First-principles data

[r2SCAN+rVV10] Re4 cluster on W(110), most favorable adsorption geometry found, cluster unreacted with the surface (remark: this method missed its lab check): E_b = [n E_adatom/slab − E_cluster/slab − (n − 1) E_slab]/n = 0.15 eV, binding energy of one atom to the rest of the adsorbed cluster, relative to an isolated adatom (positive if bound) = 0.43 eV, ΔE per atom relative to bulk metal = 0.86 eV, binding energy per atom relative to free atoms (positive = bound) = 7.10 eV, energy required to break up into separate 2- and 2-atom clusters on the surface = 0.89 eV
[LDA] AlN in the NaCl (B1) structure containing 25% magnesium and 25% zirconium on the metal sites, relaxed lattice parameters and positions (zero stress), one Al24Mg12Zr12N48 SQS, no configurational averaging (remark: the same calculation in HSE06 missed its lab check): calculated bandgap (counting any defect levels) = 1.25 eV
[RPBE//rev-vdW-DF2] CH3C(C)CH2 on the Al-terminated (110) surface of Al3Ti (remark: the same calculation in rev-vdW-DF2 missed its lab check): ΔE_f [CH4(g)/H2(g) reference] = 5.14 eV
[r2SCAN+rVV10] SiH2(NEt2)2 adsorbed on amorphous InGaZnO4 with 6.9 OH per nm², coverage 0.43 per nm², reacted: SiC8H23N2 (with H from the surface, on Ga and O) (remark: not checked against measurements; one small patch, and a learned potential made the glass; the surface is metastable, as it has a lower form; other products may be lower): E_ads for reactive adsorption from the gas phase (negative if exothermic) = -2.18 eV
[r²SCAN] H interstitial in amorphous In-Zn-O (In:Zn = 2:1), -1 charge, hydroxyl H on an O linked to In at 2.13, 2.22 Å, next O at 1.71 Å from H (remark: a learned potential made the glass; this method's wavenumbers just missed their lab check): harmonic O–H bond-stretching wavenumber = 3183 cm-1, r(O–H) = 0.991 angstrom, net charge on H by Bader partitioning = 0.61 e
[rev-vdW-DF2] cyclo[CH(SiH)CHCHCHCH] adsorbed on Sc/Si-terminated ScSi(010) (axes c < a < b) (remark: the program warned about an electronic state): minimum Si(ads)-Si(surf) bond distance = 2.39 angstrom, nearest-neighbour Si_ads–Sc_surf distance = 2.65 angstrom, nearest-neighbour H_ads–Sc_surf distance = 2.07 angstrom, nearest-neighbour C_ads–Sc_surf distance = 2.75 angstrom, internal Si-H bond length of the adsorbate = 1.61 angstrom, internal Si-C bond length of the adsorbate = 1.97 angstrom
[transition-state theory on optB88-vdW//r2SCAN+rVV10] a-Si3N4 with 4.3 NH2/nm² and 4.3 NH/nm², reaction [C3H4F3S]* + MoO2Cl2 → Cl* + [C3H4F3S]MoO2Cl at a full inhibitor layer of CF3C2H4SH (bound by CF3C2H4SH + NH2* → C3H4SF3* + NH3; 3.4 per nm²), cell footprint 1.16 nm², gas pressure set to 10 Pa (remark: not checked against measurements; from a constrained structure, not a true saddle; its edge-sharing tetrahedra may be unusually reactive; one patch of a glass that a learned potential made; the slab has a lower form; the true top may be higher; with estimated vibrations): Arrhenius activation energy of the reaction from the adsorbed state at 400 °C = 0.38 eV, log10[k(400 °C)/s⁻¹] for the adsorbed precursor state reacting = 9.5, log10 of the back-reaction rate constant in s⁻¹ at 400 °C = 9.1, log10 of the probability of reaction per gas-surface collision at 400 °C = -3.2
[HSE06-D3(BJ)//r2SCAN+rVV10] hydroxylated wurtzite ZnO(0001), with 5.6 bridging OH per nm², reaction O-H* + HfCl4 → O-HfCl3* + HCl (first ligand exchange), 1.08 nm² cell (remark: not checked against measurements; a more strongly bound state lies off this path; the polar slab has an unscreened field): ΔE_ads before reaction (negative if bound) = -3.94 eV
[r2SCAN+rVV10] a free-standing (100) film of 5 cation layers cut from rock salt (Fm-3m) MgO, bare (remark: not checked against measurements): specific surface energy (mean of both faces) = 1.28 J/m2, energy relative to the bulk rock salt (Fm-3m) phase = 280.5 meV per cation, absolute electrostatic potential energy difference between the vacuum regions on either side of the slab = 0.00 eV
[r2SCAN+rVV10] zb-Al0.67Sc0.33N with 12.5% of the cations replaced by Ca and 4.17% of the N sites left vacant for charge compensation, relaxed lattice parameters and positions (zero stress), one Al26Sc16Ca6N46 SQS, no configurational averaging: crystal volume per cation-sublattice site = 24.88 Å³
[binary-encounter-Bethe (BEB) theory on Hartree-Fock orbitals with an ωB97M-V threshold] gaseous SBr2, name: sulfur dibromide (remark: not checked against measurements): ionization rate constant K_iz for Maxwellian electrons at T_e = 2 eV = 3.8e-16 m³/s, ionization rate constant K_iz for Maxwellian electrons at T_e = 3 eV = 3e-15 m³/s, ionization rate constant K_iz for Maxwellian electrons at T_e = 5 eV = 1.8e-14 m³/s, ionization rate constant K_iz for Maxwellian electrons at T_e = 10 eV = 8.8e-14 m³/s
[r²SCAN] Ru (P63/mmc), free-standing 3.05 nm thick (10-10) film, 26 atomic layers, both faces Ru-terminated and cut 0.78 Å above the next layer, 300 K, current along [0001] (remark: not checked against measurements; magnetic here, unlike the bulk, perhaps spuriously; functionals differ widely on its moments): Sharvin conductance per unit width = 46.4 G₀/nm, ballistic conductance per unit area = 1.18 ×10¹⁵ S/m², ballistic conductance per area normalized to the bulk value = 0.702, conductivity relative to bulk at the same constant relaxation time = 0.502, majority-spin ballistic conductance fraction G_maj/(G_maj + G_min) = 51 %